Computed values

AM05 gives the (1 1 0) facet of Sr3CaS4 (strontium calcium sulfide) (space group P4/mmm, No. 123) (thickness t = 11.8 Å) (remark: doubtful: it includes the strain energy of another functional's geometry) a surface energy of 0.44 J/m².
r2SCAN-L predicts that a sheet of Pd3NiSe8 (space group C2/m) (1 layer) has an ionization energy of 5.41 eV.
r2SCAN predicts that aluminum-site germanium (Ge_Al) (next to 4 Ag and 8 Al) in intermetallic Ag6Al5 (space group Cm, No. 8) (site fraction 1/15) has a substitution energy of 0.59 eV.
r2SCAN gives Na3Li2SbO5 (space group Cm, No. 8) a volume of 12.0 Å³ per atom.